Calculated properties

O vacancy near the interface of HfO$_{2}$/SiO$_{2}$ on the (110) surface of Si, 0.4 Å into the amorphous SiO2 from interface 3, the second interface of SiO2 with HfO2, total charge 0, reaction: Si-Si + H2 → Si-H + H-Si by HSE06 + transition-state theory with a kT/h prefactor (remark: one path at one site in one model; the reactants have a lower arrangement; not checked against measurements) -> log10 of the zero-point-corrected forward rate per second (at 125 °C) -15.3, log10 of the zero-point-corrected forward rate per second (at 400 °C) -3.5